Compound  Space group  Case  Method  Remark  Result
CoCu3  C2/m  -  r²SCAN  doubtful  maximum phonon frequency at Γ (simulation cell) 271.9 1/cm
KLi2LaAs2  C2/m  -  PBEsol  -  maximum phonon frequency at Γ (simulation cell) 387.2 1/cm
Ba3As2  P-3m1  -  r²SCAN  -  maximum phonon frequency at Γ (simulation cell) 133.6 1/cm
BN  F-43m  -  BEEF-vdW  -  maximum phonon frequency at Γ (simulation cell) 1144 1/cm
W2O2I3Br5  P1  -  r2SCAN+rVV10  -  maximum phonon frequency at Γ (simulation cell) 900.5 1/cm
Fe2Ga2Si  C2/m  -  PBEsol  -  maximum phonon frequency at Γ (simulation cell) 407.7 1/cm
AgGaSe2  P4_2/m  -  r²SCAN  -  maximum phonon frequency at Γ (simulation cell) 285.1 1/cm
Li2Tl2STeSe2  P1  -  HSE06  -  maximum phonon frequency at Γ (simulation cell) 354.2 1/cm; alloy formation enthalpy from the C2 parent compounds Li2Tl2STe3 and Li2Tl2SSe3 4.638 meV per atom
Ti2CoS3  P6_322  -  PET-OMat-S (machine-learned potential)  not the ground state  maximum phonon frequency at Γ (simulation cell) 386.3 1/cm
InAlTe3  C2/m  -  rVV10  -  maximum phonon frequency at Γ (simulation cell) 306.1 1/cm
Sr2MnHgO2Se2  Cm  -  HSE06  -  maximum phonon frequency at Γ (simulation cell) 587.9 1/cm; largest local magnetic moment (spin contribution) 4.034 μ_B
LaNiGe3  I4mm  -  MACE-MPA-0 (machine-learned potential)  -  maximum phonon frequency at Γ (simulation cell) 234.1 1/cm
SrNbSbO6  P312  -  r²SCAN  -  maximum phonon frequency at Γ (simulation cell) 716.2 1/cm
M-type LuTaO4  C2/c  -  PBEsol  -  maximum phonon frequency at Γ (simulation cell) 808.2 1/cm
ordered Sn0.125Ge0.875  I-42m  -  PET-OMat-S (machine-learned potential)  -  maximum phonon frequency at Γ (simulation cell) 184.0 1/cm
TlCdInI6  P312  -  HSE06  -  maximum phonon frequency at Γ (simulation cell) 139.3 1/cm
Ir4Pd  I4/m  -  PET-OMat-S (machine-learned potential)  -  maximum phonon frequency at Γ (simulation cell) 198.6 1/cm
VN  I4/mmm  on the lattice of FeN  PET-OMat-S (machine-learned potential)  -  maximum phonon frequency at Γ (simulation cell) 626.0 1/cm
Li3As  P6_3/mmc  -  PBEsol  -  maximum phonon frequency at Γ (simulation cell) 464.0 1/cm
Li4Ba2Ca2Sb3As  Cm  -  HSE06  -  maximum phonon frequency at Γ (simulation cell) 395.0 1/cm; alloy formation enthalpy from the P-3m1 parent compounds Li2BaCaAs2 and Li2BaCaSb2 10.74 meV per atom
In2Ga3AlNP5  Cm  -  r²SCAN  -  maximum phonon frequency at Γ (simulation cell) 543.8 1/cm; alloy formation enthalpy from the Cm parent compounds In5AlNP5 and Ga5AlNP5 -10.84 meV per atom
RbFeS2  C2/c  -  MACE-MPA-0 (machine-learned potential)  -  maximum phonon frequency at Γ (simulation cell) 404.1 1/cm
Ti2CuAl2  I4mm  -  EAM (force field)  -  maximum phonon frequency at Γ (simulation cell) 292.5 1/cm
H3SI  R3m  -  rev-vdW-DF2  -  maximum phonon frequency at Γ (simulation cell) 2135 1/cm
MgHgTeSe  Pmm2  -  HSE06  -  maximum phonon frequency at Γ (simulation cell) 266.3 1/cm; alloy formation enthalpy from the P-4m2 parent compounds MgHgTe2 and MgHgSe2 14.52 meV per atom
Ta2AlGaB2  Pm  -  MACE-MPA-0 (machine-learned potential)  -  maximum phonon frequency at Γ (simulation cell) 726.4 1/cm; alloy formation enthalpy from the Cmcm parent compounds TaAlB and TaGaB -4.982 meV per atom
ordered ZnTe0.5Se0.5  P-4m2  -  r²SCAN  -  maximum phonon frequency at Γ (simulation cell) 193.4 1/cm; alloy formation enthalpy from the F-43m parent compounds ZnTe and ZnSe 25.27 meV per atom
Sr4Bi2O  I4/mmm  -  vdW-DF3-opt1  -  maximum phonon frequency at Γ (simulation cell) 287.5 1/cm
Na2AuCoO4  Cm  +1.5% biaxial (100) strain at constant perpendicular cell length  r²SCAN  -  maximum phonon frequency at Γ (simulation cell) 665.7 1/cm; largest local magnetic moment (spin contribution) 1.628 μ_B; total energy per atom referenced to zero strain 2.083 meV per atom; mean in-plane normal stress in the tension-positive convention 1.549 GPa
YAt3  Cmcm  -  HSE06+D3(BJ)  -  maximum phonon frequency at Γ (simulation cell) 173.5 1/cm
BaO4IBr  Aea2  -  SevenNet-l3i5 (machine-learned potential)  -  maximum phonon frequency at Γ (simulation cell) 716.1 1/cm
galena (PbS)  -  -  r2SCAN+rVV10  -  maximum phonon frequency at Γ (simulation cell) 100.8 1/cm